Simulation summary

When V_OH defect (one H inside an O vacancy) in amorphous InGaZnO4 (Zn–H configuration (1.53 Å), 2.53 Å between H and the closest O, charge state q = 0) is calculated with r2SCAN (remark: a learned potential made the glass), the Bader charge of H is -0.34 e.